First-principles data

graphite–single-layer bismuth selenide interface; r²SCAN+rVV10 with HSE06 band edges (remark: this method failed a lab check: a barrier's change between two contacts, against spectra); hole barrier 1.52 eV
amorphous AlYO<sub>3</sub> gate dielectric on 4H-SiC; r²SCAN with hybrid band edges (remark: a learned potential made the glass); hole barrier 2.58 eV
AuBa–amorphous hafnium silicate interface; r²SCAN with HSE06 band edges (remark: a learned potential made the glass; doubtful); hole barrier 5.24 eV
AlRu–amorphous hafnium oxide interface; r²SCAN with HSE06 band edges (remark: a learned potential made the glass; doubtful); hole barrier 4.07 eV